* sigma-5 (310)[001] symmetric tilt grain boundary in fcc Cu with Pt impurity, one impurity atom per 0.81 nm²: r²SCAN (remark: only its sign was checked against measurements) Rice-Wang change in the work of separation per solute atom (negative if embrittling) (solute at its most stable site on either fracture surface) 0.28 eV, change in the work of separation per area (solute at its most stable site on either fracture surface) 0.06 J/m²